DFT results

| formula | case | method | remark | ⟨d(Si–O)⟩ for bonds to the surface [Å] | mean Bader (QTAIM) charge of a molecule's largest adsorbed fragment [e] | dipole moment change per cell with respect to the uninhibited surface (positive end outward = positive) [e Å] |
|---|---|---|---|---|---|---|
| amorphous HfO₂ with 6.7×10¹⁴ OH/cm² | full inhibitor layer of (tert-butyl)(dimethylamino)dimethylsilane (bound by SiMe2(tBu)(NMe2) + H* → SiC6H15* + C2H7N), 1.7 molecules per nm² in a 1.19 nm² surface cell | r²SCAN+rVV10 | one patch of a glass that a learned potential made; this layer may not form | 1.65 | 0.83 | 0.00 |
| amorphous Al₂O₃ with 7.2×10¹⁴ OH/cm² | inhibitor layer of trimethoxy(phenyl)silane (bound by SiPh(OMe)3 + H* → SiC8H11O2* + CH4O), 0.9 molecules per nm² in a 1.11 nm² surface cell | r²SCAN+rVV10 | one patch of a glass that a learned potential made; sensitive to the site; the slab has a lower form | 1.59 | 0.84 | 0.00 |